crystal	functional	result
Fm-3m HgF2(110) on Pnma SrTa2O6(100)	r²SCAN+rVV10	work of separation 1.54 J/m²; shortest distance across 1.97 Å; interface dipole -0.61 eV
Pca21 ZrO2(110) on Pm-3m BaSnO3(110)	r²SCAN+rVV10 with HSE06 band edges	valence offset (film less substrate) -0.10 eV; conduction offset (film less substrate) 2.82 eV
orthorhombic Sr3Sn2O7(001) covered by tetragonal CuGaSe2(103)	r²SCAN+rVV10 with HSE06 band edges	valence offset (film less substrate) 2.57 eV; conduction offset (film less substrate) -0.20 eV
monoclinic TaAs2(20-1) on a tetragonal PdSe(100) substrate	r²SCAN+rVV10	shortest distance across 2.37 Å; interface dipole -0.25 eV